First-principles data

crystal	symmetry	method	result
K2NaInH6	Fm-3m	HSE	theoretical E$_{gap}$ 2.21 eV
Y$_{3}$PtGe$_{3}$	No. 12	r²SCAN	interband imaginary permittivity ε″ at 0.5 eV 38; interband imaginary permittivity ε″ at 0.75 eV 42; interband imaginary permittivity ε″ at 1 eV 30; interband imaginary permittivity ε″ at 1.25 eV 16; interband imaginary permittivity ε″ at 1.5 eV 13; interband imaginary permittivity ε″ at 2 eV 14
SrFeCr$_{2}$O$_{8}$	No. 12	r2SCAN+U shifted to the HSE06 gap	long-wavelength refractive index 2.27; optical permittivity ε$_{opt}$ 5.16; 589 nm refractive index 1.77; long-wavelength refractive-index anisotropy 0.234; birefringence at 589 nm 0.801; threshold energy for direct absorption of 1 per micrometer 1.47 eV
Gd$_{3}$CuSiS$_{7}$	No. 173	r²SCAN	theoretical E$_{gap}$ 1.90 eV